Simulation summary

| Compound | System | Theory | Remark | DOS at the Fermi level in cation layer 1 [per eV per cation] | DOS at the Fermi level in cation layer 2 [per eV per cation] | DOS at the Fermi level in cation layer 3 [per eV per cation] | DOS at the Fermi level in cation layer 4 [per eV per cation] | DOS at the Fermi level in cation layer 5 [per eV per cation] | DOS at the Fermi level in cation layer 6 [per eV per cation] |
|---|---|---|---|---|---|---|---|---|---|
| ferroelectric Pca2_1 ZrO2(001) film sandwiched between Mo(110) electrodes under short-circuit conditions | 8 cation planes thick, bcc Mo strained to fit the film, abrupt single-domain model, polarization counted from cubic fluorite, with 1/2 N added for each outermost cation at its top interface, polarized toward the top interface, planes counted from the interface that the polarization points away from | r²SCAN+rVV10 | not checked against measurements | 0.099 | 0.0065 | 0.00037 | 4.6e-05 | 8.4e-05 | 0.0011 |
| short-circuited TiN(111)/Hf0.5Zr0.5O2(001)/TiN(111) capacitor with a polar Pca2_1 film and N-terminated electrodes | 10 cation planes thick, ordered alloy, rock-salt TiN strained to fit the film, abrupt single-domain model, polarization counted from cubic fluorite, planes counted from the interface that the polarization points away from | r²SCAN+rVV10 | not checked against measurements; an electrode reconstructed | 0.00024 | 1.3e-05 | 9.5e-07 | 8e-08 | 7e-08 | 4.5e-07 |
| ferroelectric Pca2_1 HfO2(001) film sandwiched between W(110) electrodes under short-circuit conditions | 8 cation planes thick, bcc W strained to fit the film, abrupt single-domain model, polarization counted from cubic fluorite, with 1/2 O removed for each outermost cation at its top interface, polarized toward the top interface, planes counted from the interface that the polarization points away from | r²SCAN+rVV10 | not checked against measurements | 0.10 | 0.0062 | 0.00032 | 3.1e-05 | 0.00014 | 0.0021 |
| a shorted capacitor of tetragonal (P4mm) PbTiO3 (001) between Ni-ended NiAl(001) electrodes | 16 cation planes thick, ending in TiO2 below and PbO above, CsCl-type NiAl strained to fit the film, abrupt single-domain model, polarized away from the top interface, planes counted from the interface that the polarization points away from | r²SCAN+rVV10 | not checked against measurements | 0.042 | 0.017 | 0.0010 | 0.00063 | 5.8e-05 | 5.9e-05 |
| ferroelectric Pca2_1 ZrO2(111) film sandwiched between Ru(0001) electrodes under short-circuit conditions | 6 cation planes thick, hcp Ru strained to fit the film, abrupt single-domain model, polarization counted from cubic fluorite, with 1/2 O removed and 1/2 N added for each outermost cation at its top interface, polarized away from the top interface, planes counted from the interface that the polarization points away from | r²SCAN+rVV10 | not checked against measurements | 0.076 | 0.0040 | 0.00025 | 0.00033 | 0.0056 | 0.12 |
| a shorted capacitor of wurtzite ZnO (0001) between N-ended VN(111) electrodes | 8 cation planes thick, rock-salt VN strained to fit the film, abrupt single-domain model, planes counted from the interface that the polarization points away from | r²SCAN+rVV10 | not checked against measurements; an electrode reconstructed | 0.0087 | 0.0019 | 0.00068 | 0.00019 | 0.00012 | 0.00054 |
| short-circuited TiN(111)/ZrO2(001)/TiN(111) capacitor with a polar Pca2_1 film and Ti-terminated electrodes | 8 cation planes thick, rock-salt TiN strained to fit the film, abrupt single-domain model, polarization counted from cubic fluorite, with 1/2 O removed and 1/2 F added for each outermost cation at its top interface, polarized toward the top interface, planes counted from the interface that the polarization points away from | r²SCAN+rVV10 | not checked against measurements | 0.24 | 0.017 | 0.0019 | 0.00031 | 0.00059 | 0.0077 |
| short-circuited Pd/PbZr0.5Ti0.5O3/Pd heterostructure (tetragonal P4mm film, all layers (001)-oriented) | 16 cation planes thick, ending in (Zr,Ti)O2 below and PbO above, ordered alloy, fcc Pd strained to fit the film, single domain, polarized toward the top interface, planes counted from the interface that the polarization points away from | r²SCAN+rVV10 | not checked against measurements | 0.039 | 0.0039 | 0.00060 | 0.00017 | 1.3e-05 | 1e-05 |